tetragonal Fe3Pt2Ni3 [P4mm, #99], copper on the iron site (next to 6 Fe, 2 Ni and 4 Pt), substituted fraction x = 1/12; r²SCAN; density of states within about 0.4 eV of the Fermi energy 0.719 states/eV per atom; spin polarisation of the electronic states near the Fermi level -61.72 %; net spin magnetisation per cell 46.11 Bohr magnetons; largest on-site spin moment 3.271 Bohr magnetons
tetragonal YInAl2N4 [I-4, #82], neutral oxygen in an interstitial position, 40-atom cell, μi = μi(pure element); HSE; defect formation enthalpy ΔHf -0.14 eV
ZrS2Br2, sheet; HISS; ionization energy 7.20 eV
rhombohedral PbSnSe2 [R-3m, #166], (11-20)-oriented surface, d_slab = 8.5 Å; GGA-PBEsol; conduction band minimum below the vacuum level 3.81 eV
orthorhombic NbNiSi [Pnma, #62], (001)-oriented surface, d_slab = 14.0 Å; GGA-PBEsol; surface formation energy 3.02 J m-2
ZnSnPSb [Cc]; PET-MAD-S 1.6 (machine-learned potential); cell volume per atom 26.7 Å³/atom
rhombohedral Ga13CN [R3m, #160]; HSE; compression modulus 75 GPa
cubic perovskite barium ruthenate; GGA-PBEsol; density of states within about 0.4 eV of the Fermi energy 0.630 states/eV per atom; spin polarisation of the electronic states near the Fermi level 0.26 %; largest on-site spin moment 1.035 Bohr magnetons
ScPdSi [Pnma], (001) surface, 11.2 Å film; r²SCAN; surface formation energy 1.88 J m-2
L12 Ni3Fe, (311)-oriented surface, d_slab = 4.2 Å; HSE (remark: doubtful: it includes the strain energy of another functional's geometry); surface formation energy 2.40 J m-2
orthorhombic Ir3Co [Imm2, #44], (100)-oriented surface, d_slab = 5.4 Å; GGA-PBEsol; net magnetization 0.62 μ_B/atom
monoclinic CsTaP2O8 [C2/m, #12]; HISS; calculated largest energy gap near the Fermi level 5.960 eV; calculated energy gap between occupied and unoccupied states 5.960 eV
tetragonal SrTi2Nb2O6 [P4/mmm, #123], neutral titanium vacancy, 44-atom cell, μi = μi(pure element); DFT-LDA (remark: doubtful: it includes the strain energy of another functional's geometry); defect formation enthalpy ΔHf 5.20 eV
triclinic Na3Cu3P2Se7S [P1, #1]; PET-OMat-S+D3(BJ) (machine-learned potential); E_mix (ref. Na3Cu3P2S8 and Na3Cu3P2Se8, both P1) -2.290 meV per atom
rhombohedral CoOsF6 [R-3, #148], (11-20)-oriented surface, d_slab = 10.4 Å; r2SCAN+rVV10; largest on-site spin moment 2.701 Bohr magnetons
monoclinic Y6TaNbO14 [C2/m, #12], neutral yttrium vacancy (site 3 of 3), calculated in a cell of 44 atoms; WC; net spin magnetisation per cell 3 Bohr magnetons; largest on-site spin moment 0.729 Bohr magnetons